Calculations on Fe3CoMnNi (space group P4mm) (in the Fe3CoPtNi lattice) with DFT (PBE) yield a net spin moment of 1.88 Bohr magnetons per atom.